Calculated properties

- monoclinic HfO2 in No. 14, Ta replacing Hf complexed with N replacing O, charge +1, spin 1/2, on the O site with 3 Hf at a mean 2.08 Å, about C1 symmetry, nucleus: O with 3 Hf at 2.03 to 2.16 Å, 2.8 Å from the atom with the most spin: HSE06 hybrid DFT (remark: this charge is never the stable one) net p spin on the atom (in its PAW sphere) 0.024 electrons
- baddeleyite (O2Zr), H interstitial complexed with Al replacing Zr, charge +1, spin 1/2, about C1 symmetry, nucleus: O with 3 Zr at 2.14 to 2.23 Å, with the most spin: HSE06 hybrid DFT (remark: a lower, rearranged state exists) net p spin on the atom (in its PAW sphere) 0.636 electrons
- 4H-CSi, Ga replacing Si complexed with Be replacing Si, 4H polytype, charge 0, spin 1/2, on the hexagonal site of Si and the hexagonal site of Si, about C1 symmetry, nucleus: Be with 3 C at 1.78 to 1.89 Å, part of the defect, 1.89 Å from the atom with the most spin: HSE06 hybrid DFT (remark: not fully relaxed; probably depends on the cell's size) net p spin on the atom (in its PAW sphere) 0.021 electrons
- alpha-Al2O3, Cu interstitial complexed with Ga replacing Al, charge +2, spin 1/2, about C1 symmetry, nucleus: O with 4 Al at 1.90 to 2.10 Å and 1 Cu at 2.00 Å, 2.0 Å from the atom with the most spin: HSE06 hybrid DFT net p spin on the atom (in its PAW sphere) 0.036 electrons
- alpha-quartz SiO2 in P3221, S on O's site next to interstitial H, charge 0, spin 1/2, about C1 symmetry, nucleus: O with 2 Si at 1.60 to 1.61 Å, 2.4 Å from the atom with the most spin: HSE06 hybrid DFT (remark: this charge is never the stable one) net p spin on the atom (in its PAW sphere) 0.015 electrons
- rutile O2Ti in No. 136, Co replacing Ti, charge -1, spin 2, about D2h symmetry, nucleus: O with 2 Ti at 1.90 Å and 1 Co at 2.01 Å, 2.01 Å from the atom with the most spin, mean of 4 alike: HSE06 hybrid DFT (remark: the ground state is unsure) net p spin on the atom (in its PAW sphere) 0.089 electrons
- hexagonal BN, C replacing N complexed with Be replacing B, at the measured lattice, charge +1, spin 1/2, about Cs symmetry, nucleus: N with 2 B at 1.46 Å and 1 Be at 1.67 Å, with the most spin, mean of 2 alike: HSE06 hybrid DFT net p spin on the atom (in its PAW sphere) 0.321 electrons
- HfO4Zr in No. 7, H interstitial complexed with La replacing Hf, polar orthorhombic phase, Hf and Zr in alternate (001) planes, charge -1, spin 1/2, about C1 symmetry, nucleus: O with 1 H at 1.02 Å, 1 Hf at 2.09 Å, 1 Zr at 2.22 Å and 1 La at 2.48 Å, 3.51 Å from the atom with the most spin: HSE06 hybrid DFT (remark: this charge is never the stable one) net p spin on the atom (in its PAW sphere) 0.053 electrons
- cubic O3Y2, H interstitial complexed with Zr replacing Y, charge -1, spin 1/2, on the Y site with 6 O at a mean 2.28 Å, about C1 symmetry, nucleus: O with 1 Zr at 2.18 Å and 3 Y at 2.25 to 2.30 Å, 2.18 Å from the atom with the most spin: HSE06 hybrid DFT net p spin on the atom (in its PAW sphere) 0.012 electrons
- bixbyite In2O3 in No. 206, F interstitial complexed with Zn replacing In, charge -1, spin 1/2, on the In site with 6 O at a mean 2.18 Å, about C1 symmetry, nucleus: O with 1 Zn at 2.01 Å and 2 In at 2.20 to 2.27 Å, with the most spin: HSE06 hybrid DFT net p spin on the atom (in its PAW sphere) 0.708 electrons
- argutite (GeO2), Ge vacancy complexed with Si replacing Ge, charge -2, spin 1, about C1 symmetry, nucleus: O with 1 Si at 1.80 Å and 2 Ge at 1.90 to 1.96 Å, 6.33 Å from the atom with the most spin: HSE06 hybrid DFT net p spin on the atom (in its PAW sphere) 0.098 electrons
- β-N4Si3 in No. 176, Sc replacing Si, charge 0, spin 1/2, about Cs symmetry, nucleus: N with 3 Si at 1.75 to 1.77 Å, 2.83 Å from the atom with the most spin, mean of 2 alike: HSE06 hybrid DFT net p spin on the atom (in its PAW sphere) 0.079 electrons
- antiferrodistortive O3SrTi, Ni replacing Ti, charge -1, spin 1/2, about C1 symmetry, nucleus: O with 1 Ni at 1.92 Å, 1 Ti at 1.92 Å and 4 Sr at 2.66 to 2.79 Å, 1.92 Å from the atom with the most spin: HSE06 hybrid DFT (remark: some of the distortion may be the host's own) net p spin on the atom (in its PAW sphere) -0.019 electrons
- MgO in Fm-3m, Pd on Mg's site, charge +1, spin 1/2, about D4h symmetry, nucleus: O with 5 Mg at 2.05 to 2.11 Å and 1 Pd at 2.21 Å, 2.21 Å from the atom with the most spin, mean of 2 alike: HSE06 hybrid DFT net p spin on the atom (in its PAW sphere) 0.128 electrons
- sinoite (N2OSi2), F replacing O complexed with B replacing Si, charge -1, spin 1/2, about C1 symmetry, nucleus: N with 3 Si at 1.69 to 1.79 Å, 1.79 Å from the atom with the most spin: HSE06 hybrid DFT (remark: this charge is never the stable one) net p spin on the atom (in its PAW sphere) 0.013 electrons
- α-GaN, Pd replacing Ga, charge -1, spin 1, about Cs symmetry, nucleus: N with 3 Ga at 1.91 Å and 1 Pd at 2.14 Å, 2.14 Å from the atom with the most spin: HSE06 hybrid DFT net p spin on the atom (in its PAW sphere) 0.134 electrons
- hafnon (HfO4Si), Si-on-Hf antisite defect complexed with a Si-on-Hf antisite defect, charge +2, spin 1, about C1 symmetry, nucleus: O with 1 Si at 1.59 Å and 1 Hf at 2.08 Å, 3.07 Å from the atom with the most spin: HSE06 hybrid DFT net p spin on the atom (in its PAW sphere) 0.026 electrons
- β-Ga2O3, S replacing O complexed with S replacing O, charge +1, spin 1/2, on the O site with 3 Ga at a mean 1.91 Å and the O site with 3 Ga at a mean 1.91 Å, about Ci symmetry, nucleus: O with 3 Ga at 1.84 to 1.95 Å, 3.14 Å from the atom with the most spin, mean of 2 alike: HSE06 hybrid DFT (remark: this charge is never the stable one) net p spin on the atom (in its PAW sphere) 0.011 electrons
- rutile SnO2 in P42/mnm, Co on Sn's site, charge -1, spin 2, about D2h symmetry, nucleus: O with 3 Sn at 2.06 to 2.07 Å, 4.65 Å from the atom with the most spin, mean of 2 alike: HSE06 hybrid DFT net p spin on the atom (in its PAW sphere) 0.007 electrons
- zircon (O4SiZr), Si vacancy, charge 0, spin 1, about C1 symmetry, nucleus: O with 1 Si at 1.64 Å and 2 Zr at 2.17 to 2.24 Å, 2.65 Å from the atom with the most spin: HSE06 hybrid DFT (remark: a lower, rearranged state exists; the state is in doubt) net p spin on the atom (in its PAW sphere) 0.016 electrons
- 2H-AlN, Sn replacing Al, charge 0, spin 1/2, about Cs symmetry, nucleus: N with 3 Al at 1.85 to 1.88 Å and 1 Sn at 2.16 Å, 2.16 Å from the atom with the most spin, mean of 3 alike: HSE06 hybrid DFT (remark: this charge is never the stable one) net p spin on the atom (in its PAW sphere) 0.097 electrons
- zincite (OZn), Cr replacing Zn, charge +1, spin 3/2, about Cs symmetry, nucleus: O with 1 Cr at 1.91 Å and 3 Zn at 1.99 to 2.04 Å, 1.91 Å from the atom with the most spin, mean of 2 alike: HSE06 hybrid DFT net p spin on the atom (in its PAW sphere) 0.021 electrons